Crystal  Case  Theory  Remark  Anharmonic wavenumber (Morse estimate) [cm-1]
α-cristobalite SiO₂(101) slab bearing 4.9 single silanols (≡Si-OH) per square nanometer of surface  band of the O-H stretch of hydrogen-bonded OH bonded to Si (one mode per cell) at the reacting site before the step O-Hf(OMe)3* → O-HfH(OMe)2* + H2C=O (earlier: Hf(OMe)4 monomer binds at O-H and loses OMe as MeOH), slab model with a cell area of 1.6 nm²  r2SCAN+rVV10  such values missed their lab check in r2SCAN+rVV10; rough for a hydrogen-bonded group  3121
β-Si3N4(0001) with 6.0 NH2 and 6.0 NH per nm²  band of the symmetric N-H stretch of weakly hydrogen-bonded NH2 bonded to Si (one mode per cell) at the reacting site before the step N-H* + SiCl4 → N-SiCl3* + HCl, 1.5 nm² cell  r2SCAN+rVV10  such values missed their lab check in r2SCAN+rVV10; rough for a hydrogen-bonded group  3340